Simulation summary

formula & symmetry & case & method & remark & result \\
\hline
titanium diboride (TiB2) & #191 & one C atom captured by the B monovacancy, 3 B in the C coordination shell, counting B vacancy formation relative to pure B, C supplied by CH4 with loss of H2 & RPBE on rescaled r2SCAN geometries & not checked against measurements & E_sol (no ZPE) 2.88 eV; dissolution energy with r2SCAN zero-point correction 2.34 eV \\
Ta5N6 & #193 & gallium incorporated on the tantalum sublattice (GaTa), most stable of the symmetry-inequivalent sites & RPBE on r2SCAN geometries & not checked against measurements & dissolution energy of Ga with elemental bulk Ga and Ta as reference states 1.97 eV \\
TiAlN2 & #141 & one Cl atom captured by the Ti monovacancy, Cl next to 6 N and 3 Ti and 1 Al, one Al atom moved from its own site to a site of Ti, including the vacancy's formation, Cl taken from HCl with release of H2, removed Ti referred to the pure element & RPBE on rescaled r2SCAN geometries & not checked against measurements & E_sol (no ZPE) 8.81 eV; dissolution energy with r2SCAN zero-point correction 8.83 eV \\
Ta4N5 & #87 & carbon interstitial (C_i), ground-state site, C neighbors: 1 N, host N off-lattice, C source: CH4, by-product: H2 & DFT-r2SCAN & not checked against measurements & E_sol (no ZPE) 4.36 eV; heat of solution with zero-point correction 3.84 eV \\
dipalladium silicide (Pd2Si) & #189 & platinum interstitial (Pt_i) & PBEsol on r2SCAN geometries & not checked against measurements; it pushes an atom of Pd off its site & Pt defect formation energy (reference: elemental bulk Pt) 0.46 eV \\
Nb4N3 & #139 & hafnium incorporated on the niobium sublattice (HfNb), most stable of the symmetry-inequivalent sites & RPBE on r2SCAN geometries & not checked against measurements & dissolution energy of Hf with elemental bulk Hf and Nb as reference states -0.99 eV \\
Ta4N3 & #139 & vanadium interstitial, rock-salt (B1) derivative with ordered vacancies & RPBE on r2SCAN geometries & not checked against measurements & V defect formation energy (reference: elemental bulk V) 5.99 eV \\
rhenium (Re) & #194 & vanadium substitutional & PBEsol on r2SCAN geometries & not checked against measurements & V defect formation energy (reference: elemental bulk V) 0.35 eV \\
titanium disilicide (TiSi2) & #63 & gold incorporated on the titanium sublattice (AuTi) & PBEsol on r2SCAN geometries & not checked against measurements & dissolution energy of Au with elemental bulk Au and Ti as reference states 4.42 eV \\
tungsten silicide (WSi2) & #139 & chlorine interstitial (Cl_i), most stable position, Cl coordination: 2 W + 6 Si, Cl source: Cl2(g) & PBEsol on rescaled r2SCAN geometries & not checked against measurements & E_sol (no ZPE) 8.11 eV; dissolution energy with r2SCAN zero-point correction 8.16 eV \\
Ni atom inserted into amorphous TiO2 & - & q = +3, midgap Fermi level, mean over the most stable site in each supercell & PBEsol on r2SCAN geometries & not checked against measurements; a learned potential made the glass & solution energy with respect to elemental bulk Ni -0.19 eV; incorporation energy relative to an isolated Ni atom -5.65 eV \\
OsAl & #221 & one P atom captured by the Os monovacancy, P with 7 Os and 4 Al neighbors, one Al leaving its site to form the antisite Al_Os, incl. vacancy formation, μ_P from P2(g), μ_Os from pure Os & PBEsol on rescaled r2SCAN geometries & not checked against measurements & E_sol (no ZPE) -1.05 eV; dissolution energy with r2SCAN zero-point correction -1.02 eV \\
Au atom inserted into amorphous Al2O3 & - & q = +2, midgap Fermi level, mean over the most stable site in each supercell & r2SCAN+rVV10 on r2SCAN geometries & not checked against measurements; a learned potential made the glass & solution energy with respect to elemental bulk Au 4.51 eV; incorporation energy relative to an isolated Au atom 0.69 eV \\
an extra In atom in amorphous CaMgSi2O6 & - & charge +3, Fermi level at mid-gap, mean over cells' lowest sites & DD-PBE0 on r2SCAN geometries & not checked against measurements; a learned potential made the glass & incorporation energy relative to an isolated In atom -2.23 eV \\
La atom inserted into amorphous ZrSiO4 & - & q = +2, midgap Fermi level, mean over the most stable site in each supercell & PBEsol on r2SCAN geometries & not checked against measurements; a learned potential made the glass; charge or spin leaves the guest in some cells & solution energy with respect to elemental bulk La -4.35 eV; incorporation energy relative to an isolated La atom -9.09 eV \\
TiSi2O6 glass & - & one NH3 molecule, most stable location in one simulation box, center-to-nearest-atom distance in undisturbed glass: 2.16 Å, shortest contact: N···Ti 2.27 Å & PBE0-D3(BJ) on r2SCAN+rVV10 geometries & not checked against measurements; a learned potential made the glass; bonds of the glass change & E(host + dissolved gas) − E(host) − E(free gas) -0.90 eV \\
NiSi2 & Fm-3m & Ru on Si's site, rich limits set by the pure elements or spontaneous vacancies, ignoring other compounds & optB86b-vdW on r2SCAN geometries & not checked against measurements & defect formation energy of dissolved Ru, Ni-rich chemical potentials, bulk Ru reference -0.42 eV; defect formation energy of dissolved Ru, Si-rich chemical potentials, bulk Ru reference 0.07 eV \\
NbSi2 & P6222 & Mg on Nb's site, rich limits set by the pure elements or spontaneous vacancies, ignoring other compounds & optB86b-vdW on r2SCAN geometries & not checked against measurements & defect formation energy of dissolved Mg, Nb-rich chemical potentials, bulk Mg reference 2.72 eV; defect formation energy of dissolved Mg, Si-rich chemical potentials, bulk Mg reference 1.12 eV \\
MoSi2 & I4/mmm & Y on Si's site & PBEsol on r2SCAN geometries & not checked against measurements; may not be converged with the cell's size & dissolution energy of Y with elemental bulk Y and Si as reference states 3.19 eV \\
tungsten monocarbide (WC) & #187 & lanthanum incorporated on the tungsten sublattice (LaW) & optB86b-vdW on r2SCAN geometries & not checked against measurements; may not be converged with the cell's size & dissolution energy of La with elemental bulk La and W as reference states 6.72 eV \\
La2Si2O7 glass & - & one H2O molecule, most stable location in one simulation box, center-to-nearest-atom distance in undisturbed glass: 1.77 Å, shortest contact: H···O 1.46 Å & PBE0-D3(BJ) on r2SCAN+rVV10 geometries & not checked against measurements; a learned potential made the glass; bonds of the glass change; for the intact gas, which may also react with the glass; the energy may include a settling of the glass; a lower site may be missing & E(host + dissolved gas) − E(host) − E(free gas) -0.99 eV \\
Ge atom inserted into amorphous ZrO2 & - & q = +2, midgap Fermi level, mean over the most stable site in each supercell & DFT-r2SCAN & not checked against measurements; a learned potential made the glass & solution energy with respect to elemental bulk Ge 0.22 eV; incorporation energy relative to an isolated Ge atom -3.66 eV \\
titanium silicocarbide (Ti3SiC2) & #194 & tantalum incorporated on the titanium sublattice (TaTi), most stable of the symmetry-inequivalent sites & PBEsol on r2SCAN geometries & not checked against measurements & dissolution energy of Ta with elemental bulk Ta and Ti as reference states 0.07 eV \\
TiTaN2 & #141 & rhodium incorporated on the titanium sublattice (RhTi), atomically ordered alloy & DFT-r2SCAN & not checked against measurements & dissolution energy of Rh with elemental bulk Rh and Ti as reference states 4.29 eV \\
niobium diboride (NbB2) & #191 & zinc incorporated on the niobium sublattice (ZnNb) & optB86b-vdW on r2SCAN geometries & not checked against measurements & dissolution energy of Zn with elemental bulk Zn and Nb as reference states 3.10 eV \\
tantalum monocarbide (TaC) & #225 & bismuth incorporated on the carbon sublattice (BiC), chemical-potential range limited by precipitation of the pure elements or by vacancies forming spontaneously, without other compounds as competing phases & RPBE on r2SCAN geometries & not checked against measurements; may not be converged with the cell's size & defect formation energy of dissolved Bi, Ta-rich chemical potentials, bulk Bi reference 9.89 eV; defect formation energy of dissolved Bi, C-rich chemical potentials, bulk Bi reference 10.30 eV \\
trinickel silicide (Ni3Si) & #221 & beryllium incorporated on the silicon sublattice (BeSi), chemical-potential range limited by precipitation of the pure elements or by vacancies forming spontaneously, without other compounds as competing phases & RPBE on r2SCAN geometries & not checked against measurements & defect formation energy of dissolved Be, Ni-rich chemical potentials, bulk Be reference -0.63 eV; defect formation energy of dissolved Be, Si-rich chemical potentials, bulk Be reference 1.08 eV \\
RuTi & #221 & germanium incorporated on the ruthenium sublattice (GeRu) & PBEsol on r2SCAN geometries & not checked against measurements & dissolution energy of Ge with elemental bulk Ge and Ru as reference states 0.96 eV \\
atomic Ag incorporated interstitially in silicon-rich a-SiN:H ([H] = 13 at.%) & - & q = -1, midgap Fermi level, mean over the most stable site in each supercell & DFT-r2SCAN & not checked against measurements; the glass is a bond-switching model & solution energy with respect to elemental bulk Ag 1.51 eV; incorporation energy relative to an isolated Ag atom -1.36 eV \\
Ti2CN & #141 & iron incorporated on the carbon sublattice (FeC), atomically ordered alloy & optB86b-vdW on r2SCAN geometries & not checked against measurements & Fe impurity formation energy, referenced to bulk Fe and diamond 4.91 eV \\
iridium monosilicide (IrSi) & #62 & copper incorporated on the silicon sublattice (CuSi), chemical-potential range limited by precipitation of the pure elements or by vacancies forming spontaneously, without other compounds as competing phases & RPBE on r2SCAN geometries & not checked against measurements & defect formation energy of dissolved Cu, Ir-rich chemical potentials, bulk Cu reference 1.16 eV; defect formation energy of dissolved Cu, Si-rich chemical potentials, bulk Cu reference 2.49 eV \\
ScAl & #221 & sulfur interstitial (S_i), most favorable position, S surrounded by 2 Al and 4 Sc atoms, supplied by H2S decomposition with H2 evolution & r2SCAN+rVV10 on rescaled r2SCAN geometries & not checked against measurements & E_sol (no ZPE) -0.41 eV; dissolution energy with r2SCAN zero-point correction -0.48 eV \\